Calculated properties

WVSe2Te2 (space group P-6m2), neutral selenium interstitial, 24 atoms per supercell, pure elements as reference / optB88-vdW (remark: doubtful: it includes the strain energy of another functional's geometry) / formation energy: 1.67 eV
intermetallic ScCd3 (space group P63/mmc) / r²SCAN / density of states within about 0.4 eV of the Fermi energy: 0.541 states/eV per atom
SiC (carborundum) (space group I4/mmm), nitrogen atom occupying a carbon lattice site, +2% (001) epitaxial strain, dopant fraction 1/16 / PBEsol (remark: doubtful) / density of states within about 0.4 eV of the Fermi energy: 0.082 states/eV per atom
gold copper oxide AuCuO (space group Cmme), mercury atom occupying a copper lattice site, site fraction 1/8 / PBE+U / calculated widest DOS gap near the Fermi level EF: 0.282 eV / calculated energy gap between occupied and unoccupied states: 0.000 eV
Bi2Se3 (dibismuth triselenide) (space group Pnma) / HSE06 / calculated smallest valence-to-conduction band gap at the same k-point: 1.436 eV [measured: Bi2Se3 (tetradymite, R-3m): band gap 0.27 eV (298 K)]
alpha-tin(II) oxide (space group P4/nmm), indium atom occupying a tin lattice site, site fraction 1/16 / r2SCAN+rVV10 / cell length a: 3.773 angstrom / cell parameter along the c axis: 4.738 angstrom / mean distance between the dopant and its 4 nearest neighbours: 2.316 angstrom / ΔV/V (per-atom volumes): -1.541 %
intermetallic Fe3CoPdNi (space group P4mm), aluminum atom occupying an iron lattice site (site 5 of 6), 8.33% Al substitution / PBEsol / cell length a: 2.630 angstrom / cell parameter along the c axis: 20.32 angstrom / mean distance between the dopant and its 12 nearest neighbours: 2.511 angstrom / ΔV/V (per-atom volumes): 0.226 %
bismuth vanadium carbide BiVC2 (space group P63mc), two-dimensional structure, 1L nanosheet / PBE+D3(BJ) / cleavage energy Ecl: 0.55 J/m²